Computed values

Zr<sub>4</sub>NiPd<sub>3</sub>Bi<sub>4</sub> (Fmm2) was studied in PET-OMat-S (machine-learned potential) (remark: doubtful: it includes the strain energy of another functional's geometry), where its formation enthalpy equals -0.43 eV atom⁻¹.

Within r2SCAN+rVV10, Mn<sub>4</sub>FeRu<sub>3</sub>Ni<sub>4</sub>Ga<sub>4</sub> (P-43m) (+1.5% uniaxial deformation along [111], cell otherwise fixed) is found to have a net spin moment of 1.03 Bohr magnetons per atom.

ZrTaAg<sub>8</sub> (Cmmm) was studied in r2SCAN, where its calculated band gap equals 0.00 eV.

Within rev-vdW-DF2, Sn<sub>2</sub>S<sub>3</sub>Se (C2/m) (+2% (001) biaxial strain) is found to have a calculated smallest direct gap of 0.757 eV.

MoCu<sub>3</sub>Co<sub>2</sub> (P-6m2) (keeping the MoRu<sub>3</sub>Co<sub>2</sub> lattice) was studied in LDA (remark: doubtful), where its magnetocrystalline anisotropy K per atom (K > 0 for an easy axis) equals -0.141 meV per atom and its MCA energy density (+ easy axis, − easy plane) equals -1.766 MJ/m³.

Pd<sub>9</sub>AuSn<sub>2</sub> (P-3m1) was studied in r2SCAN (remark: doubtful: it includes the strain energy of another functional's geometry), where its formation enthalpy equals -0.33 eV atom⁻¹.

Within r2SCAN0, Cd<sub>3</sub>Mg<sub>2</sub>Se<sub>5</sub> (Imm2) is found to have a calculated smallest direct gap of 3.096 eV.

Within N12, Ti3Ir2NiIn2Si (Ama2) (remark: doubtful: it includes the strain energy of another functional's geometry) is found to have an energy relative to the ordered Amm2 structure of 34.26 meV per atom.

Within PET-OMat-S (machine-learned potential), Ca<sub>3</sub>CoO (Pm-3m) is found to have a cell volume per atom of 22.2 Å³/atom.

MoSnO2 (P3m1) was studied in MS-B86bl (remark: doubtful: it includes the strain energy of another functional's geometry), where its formation enthalpy equals -0.97 eV atom⁻¹.

LaCuGa3 (I4mm) (+1% uniaxial strain along [110]) was studied in TPSS, where its D(E) averaged from about 0.2 eV below to about 0.2 eV above E<sub>F</sub> equals 0.334 states/eV per atom.

C10H5ClS3 (P-1) was studied in rVV10, where its calculated band gap equals 0.88 eV.

HZO (I4<sub>1</sub>/a) was studied in WC, where its calculated smallest direct gap equals 4.234 eV.

Within PBEsol, VTa<sub>3</sub>C<sub>3</sub>Si (R3m) (keeping the ZrTa<sub>3</sub>C<sub>3</sub>Si lattice) is found to have a calculated band gap of 0.00 eV.

Within GW (G0W0 from PBE), KTlCl4 (I41/a) is found to have a calculated smallest direct gap of 4.947 eV.

In<sub>2</sub>Al<sub>5</sub>P<sub>5</sub>N<sub>2</sub> (R3m) was studied in MACE-MPA-0 (machine-learned potential), where its c<sub>44</sub> equals 27.48 GPa, its polycrystalline Poisson's ratio ν (Hill average) equals 0.404 and its calculated Vickers hardness (empirical relation) equals 2.674 GPa.